compound, symmetry, system, method, result
Pb₆SSe₄Te, No. 156, -, PET-OMat-S (machine-learned potential), K0 43 GPa
AlGeSb, P-3m1, on the lattice of GaGeSb, rev-vdW-DF2, calculated Eg 0.00 eV
iron(II) sulfate, No. 15, keeping the CuSO₄ lattice, PBEsol+DMFT, calculated Eg 3.84 eV
Ga₂Co₅Fe, No. 139, uniaxial strain ε = -1% along [100], PBEsol, volume 11.3 Å³ per atom
AuScCd, No. 189, -, PBEsol, ΔHf -0.59 eV per atom
Fe6IrPtAl8, I4/mmm, -, PBEsol+DMFT, long-time d-shell moment in the paramagnet (maximum over sites) 0.663 μB; highest instantaneous on-site magnetic moment of the d electrons 1.747 μB; effective mass enhancement 1.639
Al₄Cu₅Pt, No. 156, (0001)-plane biaxial strain: -1.2%, EAM (force field), strain energy 2.191 meV/atom; ⟨σ∥⟩ (tension positive) -2.114 GPa
AlAsSSe₃, No. 1, uniaxial strain ε = +1.6% along [010], HSE06, volume 27.9 Å³ per atom
fluorine, No. 69, at a pressure of 6 GPa, HSE06+D3, volume 11.3 Å³ per atom
RhTa₄Si, No. 97, -, MACE-MPA-0 (machine-learned potential), Hill-averaged shear modulus GH 77.76 GPa; E_Hill 212.1 GPa; single-crystal elastic constant C11 380.1 GPa; single-crystal elastic constant C12 219.6 GPa; single-crystal elastic constant C13 200.8 GPa; single-crystal elastic constant C33 339.5 GPa
Ni2AuIn, P4/mmm, -, MACE-MPA-0 (machine-learned potential), Hill-averaged shear modulus GH 50.61 GPa; E_Hill 135.1 GPa; single-crystal elastic constant C11 193.8 GPa; single-crystal elastic constant C12 94.71 GPa; single-crystal elastic constant C13 121.0 GPa; single-crystal elastic constant C33 161.3 GPa
ZnCsP, No. 187, uniaxial strain ε = -0.8% along [11̄00], mTASK, electron effective mass 0.38 m₀